ordered Zr0.75Ti0.25N (Pm-3m)
functional: r²SCAN
remark: the magnetic order is undecided
magnetization M: 0.00 μB/atom

Sr2NbO3N (Cmcm)
functional: r²SCAN
magnetization M: 0.00 μB/atom

As2Sc5Se (Pnma)
functional: r2SCAN+rVV10
magnetization M: 0.00 μB/atom

InO3Y (Ibca)
functional: HSE
magnetization M: 0.00 μB/atom

BPt3U (P4mm)
functional: r²SCAN
remark: the magnetic order is undecided
magnetization M: 0.48 μB/atom

Li3Ni4O8Sb (P-1)
functional: r2SCAN+U
magnetization M: 0.00 μB/atom

L12 TaIr3 (Pm-3m)
functional: r²SCAN
magnetization M: 0.00 μB/atom

α-Cr2Ti
functional: GGA-PBEsol
magnetization M: 0.00 μB/atom